First-principles data

TM run on ReWTaS6, As_{S} defect (next to 1 Re and 2 W) in a sheet, site fraction 1/30 (remark: doubtful: it includes the strain energy of another functional's geometry) finished: substitution energy E_sub = 2.00 eV